First-principles data

Calculations on N on Se's site in zinc-blende ZnSe (F-43m) (charge -1) with HSE06 yield an on-site force constant of N (in any direction) of 14.6 eV/Å². Calculations on N on Sb's site in zinc-blende GaSb (F-43m) (neutral) with GGA-PBEsol (remark: the host's gap nearly or wholly closes in this functional; sensitive to a small gap between the defect's levels) yield an on-site force constant of N (in any direction) of 9.4 eV/Å².